Computed values

reaction SiH3Cl* → SiH2Cl* + H* on Si-terminated tetragonal MoSi2(112) precovered with 1.8 C6H6 per nm², lateral cell area: 1.65 nm² / harmonic transition-state theory on r2SCAN+rVV10//rev-vdW-DF2 (remark: the same calculation in rev-vdW-DF2 missed its lab check on clean surfaces' barriers; DFT didn't follow the whole path) / log10(k_f/s⁻¹) at 200 °C 8.1 / log10(k_f/s⁻¹) at 300 °C 8.7 / log10(k_f/s⁻¹) at 400 °C 9.1 / decadic logarithm of the reactive sticking coefficient at 300 °C in the absence of blocking by the layer -2.8
a-SiO2 surface at a coverage of 4.1 OH/nm², band of the bend of OH bonded to Si (mixed with the Si-O stretch of OH bonded to Si; motion of the slab's own bonds; the highest in wavenumber of 3 such; 2 modes per cell) at the reacting site before the step O-H* + O-Si(nPr)Cl2* → (O)2Si(nPr)Cl* + HCl (earlier: Si(nPr)Cl3 binds at O-H and loses Cl as HCl), A_cell = 1.5 nm² / DFT (PBEsol) (remark: such values missed their lab check in r2SCAN+rVV10; one small patch, and a learned potential made the glass) / intensity-weighted average harmonic wavenumber 1039 cm^-1
CoCl2(10-14) with an extra CoCl2 formula unit, reaction Co(N2H4)* + 2 Cl* → CoCl2(N2H4)(g) at the added Co atom (originally bonded to 4 Cl), A = 1.49 nm² per surface cell / HSE06-D3(BJ)//r2SCAN+rVV10 (remark: not checked against measurements) / E_des(etch product) 2.19 eV
In3AlAs4 in P-43m, Ir on Al's site, an ordered alloy, with the pure elements as reservoirs / rev-vdW-DF2 with HSE06 band edges (remark: not checked against measurements) / defect formation enthalpy with the Fermi energy at midgap 2.53 eV / stable charge state q at midgap E_F 1 e